Computed values

Mg₇Ga₈SnSe₁₂S₈ (P1̄, triclinic) / HSE06+D3 / magnetic moment 0.00 Bohr magnetons per atom
Hg₃Bi₄Sb₂ (P1̄, triclinic), (001)-oriented surface / r2SCAN+rVV10 / surface energy per unit area 0.42 J/m2
lithium orthosilicate (Cmcm, orthorhombic) / r2SCAN meta-GGA / magnetic moment 0.00 Bohr magnetons per atom
YbZrS₃ (R3̄, rhombohedral), neutral S vacancy defect, S-rich / r2SCAN+rVV10 / E_f 4.57 eV
CaYScO₄ (Pnma, orthorhombic) / r2SCAN meta-GGA / enthalpy of formation -3.67 eV per atom
Mg₄NiRh₆As₆ (Im3̄m, cubic), (110)-oriented surface / RPBE / Ead of H using RPBE -0.65 eV / E_ads of CH₃ (RPBE) 0.42 eV / energy of adsorption of H minus that of CH₃ using the Hammer–Hansen–Nørskov revised PBE (RPBE) functional -1.07 eV
BaSrOCl2 (C2/m) / HSE06 hybrid DFT / computed smallest valence-to-conduction band separation at the same k-point 5.03 eV
GaAlSb₂ (I4̄2d, tetragonal) / HSE06+D3 / computed bandgap 1.50 eV
AgMg2ZnGaTe5 (C2221), Hf on Ga's site / the study of a defect in HSE06 (with r2SCAN+rVV10's lattice and size correction) / HSE06 depth of the Hf donor level below the CBM 0.50 eV / HSE06 energy separation between the deepest defect level and the nearest band edge 0.50 eV
CuAlSi₂N₄ (I4̄, tetragonal) / DD-RSH-CAM with spin-orbit coupling / computed bandgap 4.35 eV
PbNiO3 (R3c), ion: O, by: vacancy, charge: 0, directions: 3 / HSE06 (on a learned potential's structures, which DFT didn't relax again where its forces were small, with any size correction from that potential's own relaxations, and in HSE06's lattice) (remark: here with no correction for the supercell's size) / migration barrier for O by vacancies in a neutral cell in all three directions, by HSE06 1.72 eV
BaTi₄O₃N₃ (I4/mmm, tetragonal), compare: mixture / DFT (PBEsol) / V0 (PBEsol) 11.43 Å3/atom / PBEsol formation energy -2.445 eV per atom